Computed values

infinite-layer CaCuO$_{2}$, Pd replacing Cu, 1/8 substitution
functional: r²SCAN
average DOS within approximately ±0.4 eV of the Fermi level: 0.195 states/eV per atom

YTiSi$_{2}$O$_{7}$ (space group C2)
functional: r²SCAN0
remark: doubtful
theoretical maximum gap around the Fermi energy: 4.583 eV

beta-Hg, neutral He at an interstitial site, 32-atom simulation cell
functional: r²SCAN
average DOS within approximately ±0.4 eV of the Fermi level: 0.150 states/eV per atom

(010) InSb$_{2}$Se surface (space group P$\bar{1}$), 7.0 Å thick film
functional: r²SCAN
CBM depth below vacuum: 3.69 eV

NaLi$_{2}$Sb (space group Fm$\bar{3}$m), neutral vacant Sb site, 32-atom supercell, elemental reference states
functional: GGA-PBEsol
E$_{form}$: 3.70 eV

ordered MgSe$_{0.5}$Te$_{0.5}$ (space group I$\bar{4}$2d)
functional: HSE
stiffness matrix element C44: 22.28 GPa
ν$_{VRH}$: 0.339
polycrystalline longitudinal sound velocity: 4.228 km/s
polycrystalline shear wave velocity: 2.086 km/s
θ$_{D}$ from the mean sound velocity: 225.1 K

Hf2Si, (100) film, about 10 Å thick
functional: GGA-PBEsol
theoretical band-gap energy: 0.00 eV

ordered Rb$_{2}$Al$_{0.5}$In$_{2.5}$ (space group I4mm)
functional: HSE
remark: doubtful: the cell and its end members may not have kept one structure
mixing enthalpy with respect to I4/mmm Rb$_{2}$In$_{3}$ and I4/mmm Rb$_{2}$Al$_{3}$: 29.44 meV per atom

Ru2AgCuNi2 (space group Pm)
functional: HSE
theoretical band-gap energy: 0.00 eV

(010) YNbIr$_{2}$Sb$_{2}$ surface (space group Pmn2$_{1}$), 9.0 Å thick film
functional: HSE
theoretical minimum direct band gap: 0.443 eV

HfCoGe (space group Pnma), (100) surface, 9.6 Å film
functional: r²SCAN
theoretical band-gap energy: 0.00 eV

Li3LaAt6 (space group C2), neutral Li vacancy (site 1 of 3), 30-atom cell, from the pure elements
functional: r²SCAN+D4
remark: doubtful: it includes the strain energy of another functional's geometry
E$_{form}$: 3.22 eV